Computed values

- Rb2PdF2I2 [Pmm2]: TM (remark: doubtful) direction-averaged hole mass m<sub>h</sub> (harmonic mean) 1.207 m_0
- Na<sub>3</sub>Ag<sub>2</sub>AuF<sub>6</sub> [C2/m]: r²SCAN (remark: doubtful) direction-averaged hole mass m<sub>h</sub> (harmonic mean) 5.451 m_0
- SrB<sub>2</sub>S<sub>4</sub> [Cccm]: TASK (remark: doubtful) direction-averaged hole mass m<sub>h</sub> (harmonic mean) 0.763 m_0
- LiCaAs [P4/nmm]: GGA-PBEsol (remark: doubtful) direction-averaged hole mass m<sub>h</sub> (harmonic mean) 2.346 m_0
- Li2Cs2OIBr [#107]: r²SCAN+D3(BJ)-ATM (remark: doubtful) direction-averaged hole mass m<sub>h</sub> (harmonic mean) 1.882 m_0
- K3LuBrCl5 [P1]: r²SCAN (remark: doubtful) direction-averaged hole mass m<sub>h</sub> (harmonic mean) 2.912 m_0
- Na<sub>2</sub>In<sub>2</sub>SeTe<sub>3</sub> [C2]: r²SCAN direction-averaged hole mass m<sub>h</sub> (harmonic mean) 0.492 m_0, G<sub>VRH</sub> 6.64 GPa, Hill-averaged Young's modulus 18.13 GPa, Poisson's ratio (Hill) 0.365, aggregate compressional wave velocity V<sub>P</sub> 2.718 km/s
- zinc germanium nitride [R-3m]: GGA-PBEsol direction-averaged hole mass m<sub>h</sub> (harmonic mean) 0.621 m_0, G<sub>VRH</sub> 100.5 GPa, Hill-averaged Young's modulus 260.9 GPa, c<sub>11</sub> 443.9 GPa, c<sub>12</sub> 127.0 GPa
- Mg<sub>2</sub>ThS<sub>4</sub> [Cmmm]: GGA-PBEsol direction-averaged hole mass m<sub>h</sub> (harmonic mean) 0.793 m_0, G<sub>VRH</sub> 26.94 GPa, Hill-averaged Young's modulus 68.14 GPa, Poisson's ratio (Hill) 0.265, aggregate compressional wave velocity V<sub>P</sub> 4.387 km/s
- CsSrInI<sub>6</sub> [P312]: GGA-PBEsol (remark: doubtful) direction-averaged hole mass m<sub>h</sub> (harmonic mean) 4.207 m_0
- GdSiO [C2/m]: r²SCAN direction-averaged hole mass m<sub>h</sub> (harmonic mean) 0.855 m_0, G<sub>VRH</sub> 67.16 GPa, Hill-averaged Young's modulus 167.2 GPa, largest local magnetic moment (spin contribution) 6.905 Bohr magnetons, Poisson's ratio (Hill) 0.244, aggregate compressional wave velocity V<sub>P</sub> 5.633 km/s
- Al<sub>2</sub>Se<sub>2</sub>Te [I4<sub>1</sub>md]: rSCAN direction-averaged hole mass m<sub>h</sub> (harmonic mean) 1.555 m_0
- K<sub>2</sub>SCl<sub>6</sub> [Fm-3m]: AK13 direction-averaged hole mass m<sub>h</sub> (harmonic mean) 2.722 m_0
- Ga<sub>4</sub>Te<sub>3</sub>Se [P3m1]: TASK direction-averaged hole mass m<sub>h</sub> (harmonic mean) 0.364 m_0
- FrPdH [Cmcm]: GGA-PBEsol (remark: doubtful) direction-averaged hole mass m<sub>h</sub> (harmonic mean) 1.333 m_0
- BaSr2CdTe4 [P2/m]: r²SCAN direction-averaged hole mass m<sub>h</sub> (harmonic mean) 0.361 m_0
- B<sub>4</sub>PAs<sub>2</sub>Sb [Pmm2]: GLLB-SC direction-averaged hole mass m<sub>h</sub> (harmonic mean) 0.247 m_0
- Cs<sub>2</sub>Ag<sub>2</sub>SeTe [P-6m2]: r²SCAN direction-averaged hole mass m<sub>h</sub> (harmonic mean) 0.200 m_0
- Tl<sub>4</sub>InBr<sub>3</sub>I<sub>2</sub> [C2/m]: GGA-PBEsol (remark: doubtful) direction-averaged hole mass m<sub>h</sub> (harmonic mean) 0.428 m_0
- BaSrAuSb [F-43m]: PBEsol+D3(BJ) direction-averaged hole mass m<sub>h</sub> (harmonic mean) 0.208 m_0
- LuYO<sub>3</sub> [P2/m]: GGA-PBEsol direction-averaged hole mass m<sub>h</sub> (harmonic mean) 0.882 m_0, G<sub>VRH</sub> 50.08 GPa, Hill-averaged Young's modulus 135.8 GPa, ω<sub>max</sub>(Γ) of the simulation cell 594.5 1/cm, Poisson's ratio (Hill) 0.355, aggregate compressional wave velocity V<sub>P</sub> 5.270 km/s
- Cd<sub>4</sub>Hg<sub>2</sub>Se<sub>4</sub>TeS [Cm]: r²SCAN (remark: doubtful: the gap is so narrow that the bands may be inverted) direction-averaged hole mass m<sub>h</sub> (harmonic mean) 0.121 m_0
- AlSiO<sub>3</sub> [P-31m]: LAK direction-averaged hole mass m<sub>h</sub> (harmonic mean) 0.888 m_0
- LiMgSeCl [R3m]: HSE (remark: doubtful) direction-averaged hole mass m<sub>h</sub> (harmonic mean) 0.633 m_0